Calculated properties

| Crystal | Space group | Case | Method | Remark | Result |
|---|---|---|---|---|---|
| Rb2KTcO4 | I-4 | at 10 GPa | PBEsol | doubtful | mean electronic relative permittivity 3.847; long-wavelength refractive index (mean over directions) 1.962 |
| tetragonal BaFGeSc | P4/nmm, tetragonal | +2% biaxial strain in the (110) plane, other dimensions held | r²SCAN | doubtful | mean electronic relative permittivity 7.975; long-wavelength refractive index (mean over directions) 2.824 |
| tetragonal Cd₂HgMgSe₄ | I4̄2m, tetragonal | - | PBEsol | doubtful | mean electronic relative permittivity 7.933; long-wavelength refractive index (mean over directions) 2.817 |
| orthorhombic Cd₄S₃Se | Pmm2, orthorhombic | - | SOGGA | doubtful: the k-mesh, or the interpolation on it, may be too coarse | mean electronic relative permittivity 6.973 |
| tetragonal O₂Sr | I4/mmm, tetragonal | - | PBEsol | - | mean electronic relative permittivity 3.368; long-wavelength refractive index (mean over directions) 1.835; birefringence (extraordinary less ordinary index) 0.066 |
| Mg2SnO4 | P-3m1 | - | r2SCAN+D3(BJ)-ATM | - | mean electronic relative permittivity 3.405; long-wavelength refractive index (mean over directions) 1.845; birefringence (extraordinary less ordinary index) 0.092 |
| tetragonal CsF₃Li₂ | I4/mmm, tetragonal | - | PBEsol | - | mean electronic relative permittivity 2.430; long-wavelength refractive index (mean over directions) 1.559; birefringence (extraordinary less ordinary index) -0.001 |
| monoclinic AsClI₂MgZn₂ | Pm, monoclinic | - | r²SCAN | - | mean electronic relative permittivity 4.703; long-wavelength refractive index (mean over directions) 2.169 |
| trigonal CdMg₂Se₆Zn₃ | P3m1, trigonal | - | PBEsol | doubtful | mean electronic relative permittivity 6.410; long-wavelength refractive index (mean over directions) 2.532 |
| tetragonal Ga₂SSi | I4̄2d, tetragonal | +2% uniaxial strain along [100], other dimensions held | PBEsol | doubtful | mean electronic relative permittivity 12.22; long-wavelength refractive index (mean over directions) 3.496 |
| RbMg4Sb3 | P4/mmm | - | PBEsol | doubtful | mean electronic relative permittivity 9.404; mean lattice thermal conductivity at 300 K 1.410 W/(m K); lattice thermal conductivity across the c axis at 300 K 1.893 W/(m K); lattice thermal conductivity along the c axis at 300 K 0.445 W/(m K); mean lattice thermal conductivity at 300 K with a single isotope of each element 1.464 W/(m K); long-wavelength refractive index (mean over directions) 3.067 |
| rhombohedral Pb₅SSeTe₃ | R3m, rhombohedral | - | r²SCAN | doubtful | mean electronic relative permittivity 19.61; long-wavelength refractive index (mean over directions) 4.428 |